DFT (PBEsol) gives tetragonal Ga2Ru (#123) a bulk modulus K of 146 GPa.

DFT (PBEsol) gives tetragonal Al3CoRh2 (#123) a bulk modulus K of 205 GPa.

PET-OMAD-S (machine-learned potential) predicts that rhombohedral CaS2Sc (#166) has a bulk modulus K of 83 GPa.

r2SCAN meta-GGA gives tetragonal Hg2LiTe4Tl (#121) a bulk modulus K of 31 GPa.

r2SCAN meta-GGA predicts that orthorhombic AsBi3Ga3In (#38) has a bulk modulus K of 45 GPa.

DFT (PBEsol) gives RuSn2 (P4/mmm) a bulk modulus K of 112 GPa.

SevenNet-l3i5 (machine-learned potential) gives rhombohedral Al2NiRu4Ti (#166) a bulk modulus K of 233 GPa.

MACE-MPA-0 (machine-learned potential) gives V3PtN (Pm-3m) a bulk modulus K of 246 GPa.

DFT (PBEsol) predicts that orthorhombic Pt7Rh2 (#69) has a bulk modulus K of 290 GPa.

PET-OMAD-S (machine-learned potential) gives Pb4ZnSe4Te (P3m1) a bulk modulus K of 41 GPa.

PET-OMat-S (machine-learned potential) predicts that V7Ir (I4/mmm) has a bulk modulus K of 203 GPa.

r2SCAN meta-GGA gives hexagonal Ag3Rh2Sc3 (#189) (on the lattice of Sc3Co2Ag3) a bulk modulus K of 139 GPa.